r2SCAN meta-GGA run on Sr₂LiSi (space group Amm2, No. 38) finished: volume = 31.7 Å3/atom
PET-MAD-S 1.6 (machine-learned potential) run on In3Ga3AlP7 (space group R3m) finished: G_Hill = 38.79 GPa, isotropic Young's modulus in the Voigt–Reuss–Hill (VRH) scheme = 98.59 GPa, elastic modulus C11 = 129.1 GPa, elastic modulus C12 = 45.36 GPa, elastic modulus C13 = 37.43 GPa, elastic modulus C33 = 146.7 GPa
HSE06 hybrid DFT run on SrBi2ZrO6 (space group R3), at 2 GPa finished: calculated VBM–CBM gap = 4.19 eV
r2SCAN meta-GGA run on Mg₆ZnO₇ (space group I4/mmm, No. 139), biaxial ε_∥ = +2.4%, (110) plane finished: average lattice thermal conductivity at room temperature = 16.25 W m-1 K-1, lattice thermal conductivity perpendicular to the c axis at room temperature = 19.49 W m-1 K-1, mean phonon thermal conductivity κ_ph at room temperature, excluding phonon-isotope scattering = 16.86 W m-1 K-1